Simulation summary

1. monoclinic Dy1 Li1 O8 W2 [P2/c, #13]: r2SCAN meta-GGA m$_{h}$* (∥ b) 2.4 m_e, effective hole mass 12° away from the [10−1] direction 2.9 m_e, effective hole mass 31° away from the [101] direction 9.1 m_e
2. monoclinic C$_{19}$H$_{16}$BrNO [P2$_{1}$, #4]: r2SCAN+rVV10 effective hole mass along a direction tilted 14° from the c axis 6.4 m_e, m$_{h}$ at 14° to the (100) plane normal 12 m_e, m$_{h}$* (∥ b) 40 m_e
3. Ca6As2PBr3 [C2/m]: r2SCAN+rVV10 m$_{h}$* (∥ b) 1.6 m_e, m$_{h}$* along a 1.6 m_e, effective hole mass along the ab-plane normal 3.1 m_e
4. monoclinic Ge1 S6 Sn3 [P2$_{1}$/m, #11]: r2SCAN+rVV10 m$_{h}$* (∥ b) 1.6 m_e, hole band mass in a direction inclined at 12° to [100] 1.9 m_e, m$_{h}$ at 12° to the (001) plane normal 6.1 m_e